PBE+D3(BJ) gives Sn₂SSe₂Te (P3m1, #156) an average volume per atom of 25.8 Å3/atom. GGA-PBEsol predicts that CaCu5-type LaNi₅ (+3% biaxial strain parallel to (112̄0), zero out-of-plane strain) has a nearest-neighbor distance averaged over all atoms of 2.537 Å, a minimum first-shell distance around Ni of 2.457 Å and a longest center-to-vertex distance in the Ni coordination polyhedron of 2.513 Å. LAK gives TiTaO₄ (P4̄m2, #115) a density of electronic states g(E) within roughly 0.2 eV on either side of the Fermi level of 0.303 states/eV per atom, a degree of spin polarisation around E_F of 81.41 % and a maximum site-projected spin moment of 0.809 Bohr magnetons. PET-OMAD-S+D3(BJ) (machine-learned potential) predicts that Hf₄ZrS₂Se₈ (P3̄m1, #164) (at a pressure of 6 GPa) has an average volume per atom of 20.0 Å3/atom. GGA-PBEsol gives SnSi3Ge4 (P3m1) an a of 4.011 Å, a c-axis length of 13.20 Å, a ρ of 4.456 g/cm3, a nearest-neighbor distance averaged over all atoms of 2.428 Å, a minimum first-shell distance around Sn of 2.519 Å and a longest center-to-vertex distance in the Sn coordination polyhedron of 2.583 Å. PET-OMAD-S (machine-learned potential) predicts that TaWMo2P4 (Pmm2) has an enthalpy of formation of -0.75 eV atom⁻¹. GGA-PBEsol predicts that InGa₂As₃ (Pm, #6) (44% unlike-species pairs, Pm ordering) has an enthalpy of formation of -0.26 eV atom⁻¹. rSCAN gives a nanosheet of Bi₂Sb₂SeTe₅ (remark: doubtful) an E_vac − E_VBM of 5.25 eV. GGA-PBEsol gives KCrH₃ (Pm3̄m, #221) an average volume per atom of 11.4 Å3/atom. GGA-PBEsol predicts that ZrSiSe₄ (P4̄m2, #115) (at a pressure of 2 GPa) has an a of 4.384 Å, a c-axis length of 6.768 Å, a ρ of 5.556 g/cm3, a nearest-neighbor distance averaged over all atoms of 2.527 Å, a minimum first-shell distance around Se of 2.497 Å and a longest center-to-vertex distance in the Se coordination polyhedron of 2.557 Å. r²SCAN gives Pb₃HfNb₂O₉ (Cmmm, #65) (+1.2% isotropic strain within the (001) plane) a density of electronic states g(E) within roughly 0.4 eV on either side of the Fermi level of 0.305 states/eV per atom and an avg. in-plane stress (+ = tension) of 4.303 GPa. PET-MAD-S 1.6 (machine-learned potential) predicts that ScYO₃ (R3c, #161) (uniaxial [0001] strain of -2.25%, laterally clamped) has a strain-induced change in total energy of 3.941 meV/atom and an axial stress under uniaxial loading (tensile positive) of -4.450 GPa. LDA predicts that Tl2SnCl6 (Fm-3m) (-2.4% biaxial strain in the (001) plane) has a strain-induced change in total energy of 5.005 meV/atom and an avg. in-plane stress (+ = tension) of -1.514 GPa. r²SCAN predicts that antiperovskite Mn3GaC (Pm-3m) (no spin) (remark: doubtful: it includes the strain energy of another functional's geometry) has a total energy relative to the ferromagnetically initialized calculation of 447.6 meV per Mn atom. GGA-PBE predicts that MgRh (Pm3̄m, #221) (at the lattice parameters of MgAg) has a Fermi-surface average of v_F of 4.735 10⁵ m/s. r²SCAN gives PbHg2SeTe2 (Imm2) a CBM effective mass of 0.22 m_0.